formula  case  functional  remark  ⁹¹Zr nuclear quadrupole coupling constant (NQCC) [MHz]
monoclinic O2Zr  Hf incorporated on the Zr sublattice neighboring Y incorporated on the Zr sublattice, charge +1, spin 1, about C1 symmetry, nucleus: Zr with 7 O at 2.09 to 2.18 Å, 2.18 Å from the atom with the most spin  r2SCAN on HSE06 geometries  the sign means little, as η is near 1  21.7